orthorhombic copper zirconium nitride (CuZr6N4) in #63
functional: r2SCAN meta-GGA
reflectance at 450 nm: 48 %
reflectance at 550 nm: 55 %
reflectance at 633 nm: 58 %
reflectance at 650 nm: 58 %

cubic VW2Mo intermetallic in #225
functional: r2SCAN meta-GGA
reflectance at 450 nm: 54 %
reflectance at 550 nm: 56 %
reflectance at 633 nm: 57 %
reflectance at 650 nm: 57 %

tetragonal strontium iridium tin antimonide (Sr2Ir4SnSb3) in #115
functional: r2SCAN meta-GGA
reflectance at 450 nm: 41 %
reflectance at 550 nm: 48 %
reflectance at 633 nm: 51 %
reflectance at 650 nm: 52 %

tetragonal Cu2SeS in #115
functional: r2SCAN meta-GGA
reflectance at 450 nm: 22 %
reflectance at 550 nm: 81 %
reflectance at 633 nm: 88 %
reflectance at 650 nm: 88 %

cubic BaNiZn3 intermetallic in #221
functional: r2SCAN meta-GGA
reflectance at 450 nm: 58 %
reflectance at 550 nm: 55 %
reflectance at 633 nm: 47 %
reflectance at 650 nm: 45 %

monoclinic titanium vanadium carbide (Ti5VC6) in #12
functional: r2SCAN meta-GGA
reflectance at 450 nm: 52 %
reflectance at 550 nm: 48 %
reflectance at 633 nm: 48 %
reflectance at 650 nm: 48 %

tetragonal CaPd2Zn2 intermetallic in #139
functional: r2SCAN meta-GGA
reflectance at 450 nm: 56 %
reflectance at 550 nm: 68 %
reflectance at 633 nm: 71 %
reflectance at 650 nm: 71 %

Fe2ZrGe in Fm-3m
functional: r2SCAN meta-GGA
reflectance at 450 nm: 43 %
reflectance at 550 nm: 42 %
reflectance at 633 nm: 47 %
reflectance at 650 nm: 47 %

tetragonal LaZnIn3 intermetallic in #107
functional: r2SCAN meta-GGA
reflectance at 450 nm: 64 %
reflectance at 550 nm: 61 %
reflectance at 633 nm: 62 %
reflectance at 650 nm: 62 %

rhombohedral Mg4Zn2In intermetallic in #166
functional: r2SCAN meta-GGA
reflectance at 450 nm: 78 %
reflectance at 550 nm: 83 %
reflectance at 633 nm: 81 %
reflectance at 650 nm: 81 %

cubic Y6Pt13Ga4 intermetallic in #229
functional: r2SCAN meta-GGA
reflectance at 450 nm: 44 %
reflectance at 550 nm: 45 %
reflectance at 633 nm: 51 %
reflectance at 650 nm: 53 %

hexagonal calcium platinum copper boride (CaPt6CuB2) in #191
functional: r2SCAN meta-GGA
reflectance at 450 nm: 57 %
reflectance at 550 nm: 61 %
reflectance at 633 nm: 62 %
reflectance at 650 nm: 63 %

tetragonal SrNiGeN in #129
functional: r2SCAN meta-GGA
reflectance at 450 nm: 32 %
reflectance at 550 nm: 34 %
reflectance at 633 nm: 40 %
reflectance at 650 nm: 40 %

orthorhombic Sc12Ni5In intermetallic in #71
functional: r2SCAN meta-GGA
reflectance at 450 nm: 47 %
reflectance at 550 nm: 53 %
reflectance at 633 nm: 55 %
reflectance at 650 nm: 56 %

YNi3CuAl in P2/m
functional: r2SCAN meta-GGA
reflectance at 450 nm: 54 %
reflectance at 550 nm: 60 %
reflectance at 633 nm: 62 %
reflectance at 650 nm: 63 %

trigonal ytterbium technetium oxide (YbTc2O8) in #164
functional: r²SCAN+rVV10
reflectance at 450 nm: 18 %
reflectance at 550 nm: 13 %
reflectance at 633 nm: 11 %
reflectance at 650 nm: 10 %

tetragonal IrZn3 intermetallic in #139
functional: r2SCAN meta-GGA
reflectance at 450 nm: 45 %
reflectance at 550 nm: 49 %
reflectance at 633 nm: 54 %
reflectance at 650 nm: 56 %

tetragonal ScCu4Zn2 intermetallic in #139
functional: r2SCAN meta-GGA
reflectance at 450 nm: 46 %
reflectance at 550 nm: 60 %
reflectance at 633 nm: 69 %
reflectance at 650 nm: 70 %

hexagonal CaScAl intermetallic in #194
functional: r2SCAN meta-GGA
reflectance at 450 nm: 39 %
reflectance at 550 nm: 57 %
reflectance at 633 nm: 57 %
reflectance at 650 nm: 58 %

orthorhombic Mg3NiCu2 intermetallic in #65
functional: r2SCAN meta-GGA
reflectance at 450 nm: 75 %
reflectance at 550 nm: 70 %
reflectance at 633 nm: 66 %
reflectance at 650 nm: 65 %

orthorhombic MgPdAl2 intermetallic in #63
functional: r2SCAN meta-GGA
reflectance at 450 nm: 52 %
reflectance at 550 nm: 56 %
reflectance at 633 nm: 63 %
reflectance at 650 nm: 66 %

monoclinic Ca4Au5Zn2 intermetallic in #10
functional: r2SCAN meta-GGA
reflectance at 450 nm: 57 %
reflectance at 550 nm: 57 %
reflectance at 633 nm: 60 %
reflectance at 650 nm: 61 %

orthorhombic Ta6WRu5 intermetallic in #71
functional: r2SCAN meta-GGA
reflectance at 450 nm: 58 %
reflectance at 550 nm: 55 %
reflectance at 633 nm: 53 %
reflectance at 650 nm: 53 %

Y4Mg3Bi in R-3m
functional: r2SCAN meta-GGA
reflectance at 450 nm: 52 %
reflectance at 550 nm: 53 %
reflectance at 633 nm: 58 %
reflectance at 650 nm: 59 %